First-principles data

Formula; Space group; System; Method; Remark; Result
W (110), bare; -; full inhibitor layer of pyridine (bound by pyridine → C5H4N* + ½ H2), 1.48 nm² cell, 4.7 molecules per nm²; optB88-vdW//r2SCAN+rVV10; r2SCAN+rVV10 missed its lab check on layers' densities and losses; "mean reaction energy per molecule -1.68 eV; reaction energy of putting back the most weakly held molecule -1.38 eV"
an isolated pair of neutral Li and Br atoms; -; lowest electronic state found, relative to the separate atoms; scalar-relativistic r2SCAN; not checked against measurements; "interaction energy (0.8 Å apart) 58.58 eV; interaction energy (0.9 Å apart) 39.42 eV; interaction energy (1 Å apart) 26.91 eV; interaction energy (1.1 Å apart) 17.85 eV; interaction energy (1.2 Å apart) 11.10 eV; interaction energy (1.3 Å apart) 6.156 eV"
the gas-phase dissociation BHBr⁻ → BBr + H⁻; -; -; ωB97M-V//ωB97X-D3(BJ); not checked against measurements; dissociation energy at 0 K 2.87 eV
Si–O bond breaking mediated by two HF in the SiO₂ model compound Si(OSiH₃)F₂-OSiH₃ in water; -; 3 further explicit waters, etchant at 1 mol/L, its parts already together, associative path; ωB97M-V/C-PCM//B3LYP-D4; "this method missed its lab check; the change with temperature is unreliable"; log10 of the Eyring rate per bond in s⁻¹ (80 °C, 1 mol/L of preassociated etchant) 2.5
orthorhombic calcium monosilicide; Cmcm; oxygen interstitial (Oᵢ); RPBE; not checked against measurements; "formation energy relative to that of O's most stable site (extreme Ca-rich limit, where a native defect costs no energy) 0.39 eV; formation energy relative to that of O's most stable site (extreme Si-rich limit, where a native defect costs no energy) 0.00 eV; formation energy relative to that of O's most stable site (chemical potentials midway between their two extremes) 0.00 eV"
tetragonal copper dialuminide; I4/mcm; lithium dopant on an aluminum site (Li_Al); PBEsol on r2SCAN geometries; not checked against measurements; solution energy (against bulk Li and bulk Al) 0.14 eV
FeB-type HfSi; Pnma; -; rev-vdW-DF2; -; "highest phonon frequency, without LO-TO splitting 402 cm-1; zero-point energy 0.042 eV/atom; vibrational entropy at 298 K per mole of formula units 55.4 J/(mol K)"
dissociative electron ionisation of an isolated MoBr(CO) molecule into Mo(CO)⁺, atomic bromine and 2 outgoing electrons; -; -; CCSD(T)//ωB97X-D3(BJ); not checked against measurements; thermochemical threshold energy at 0 K 10.52 eV
single W-for-Co substitution 3.0 Å under the mixed Co–Si termination of CoSi(100); -; -; r2SCAN+rVV10 on rescaled rev-vdW-DF2 geometries; "the same calculation in rev-vdW-DF2 missed its lab check on pure metals; the slab may have a lower magnetic state; the clean slab may be magnetic"; substitution energy (W taken from solid W, Co returned to ferromagnetic solid Co) 2.28 eV
rhodium deposition via RhH(PF₃)₄(g) + 9/2 O₃(g) → Rh(s) + 4 POF₃(g) + 9/2 O₂(g) + 1/2 H₂O(g); -; -; CCSD(T) with measured sublimation enthalpies; -; reaction enthalpy at 298 K -18.58 eV
(110) face of silicon in which every outermost atom carries one hydrogen atom; -; reaction Si-H* + GeH4 → Si-GeH3* + H2, 1.25 nm² cell; ωB97M-V//r2SCAN+rVV10; r2SCAN+rVV10 missed its lab check on barriers; "activation barrier (from the adsorbed state) 2.85 eV; transition-state energy (relative to the separated reactants) 2.66 eV"
gaseous MoF4; -; -; PW6B95-D3(BJ)//ωB97X-D3(BJ); the singlet is spin-contaminated, so the true gap may be twice this; energy of the singlet relative to the triplet 38.0 kJ/mol
Al-substituted ZnO (P63mc, Zn-site dopant fraction 2.08%, dopant density 8.8×10²⁰ cm⁻³); -; periodic array of neutral dopants, at the undoped r2SCAN lattice, no spin-orbit coupling; HSE06 on r2SCAN geometries; this method missed its lab check; "optical effective mass along c (undoped host with as many electrons in rigid bands) 0.408 m_e; optical effective mass perpendicular to c (undoped host with as many electrons in rigid bands) 0.425 m_e"
aqueous oxidation of the Si-Si bond of SiH2(SiH3)-SiH3 (a cluster model of silicon) by H2O2 with F⁻; -; 3 further explicit waters, etchant at 1 mol/L, its parts already together, multistep oxidation; B3LYP-D4/C-PCM; this method missed its lab check; Gibbs energy rise at 25 °C (between the two points that set ωB97M-V's barrier) 99.4 kJ/mol
β-Si3N4(0001) with 6.0 NH2 and 6.0 NH per nm²; -; "C atom (in C6H20N4Ta; bonded to 3 H and N; one of 6 alike) of the adsorbed product of the step N-Ta(NMe2)4* + NH3 → N-Ta(NH2)(NMe2)3* + HNMe2 (earlier: Ta(NMe2)5 binds at N-H and loses NMe2 as HNMe2), coverage 0.67 per nm²"; r2SCAN ΔSCF on r2SCAN+rVV10 geometries; "not checked against measurements; the product may have lower forms"; "core-level C 1s binding-energy shift (relative to C bonded to 3 H and N in gaseous Ta(NMe2)5) -0.85 eV; initial-state part of the C 1s shift (relative to C bonded to 3 H and N in gaseous Ta(NMe2)5) -0.14 eV; final-state (screening) part of the C 1s shift (relative to C bonded to 3 H and N in gaseous Ta(NMe2)5) -0.71 eV"
second intermediate in the aqueous cleavage of the Sn-O bond of Sn(OH)3-OSn(OH)3 (a cluster model of SnO2) by F⁻; -; "4 further explicit waters, etchant at 1 mol/L, a path on which the metal first binds the new group; at this point: with the bond whole and a new group other than water on the metal"; B3LYP-D4/C-PCM; -; "Sn-O distance (bond to the leaving group) 2.127 Å; Sn-F distance (new bond) 2.028 Å; angle between the new bond and the bond to the leaving group 169 degrees"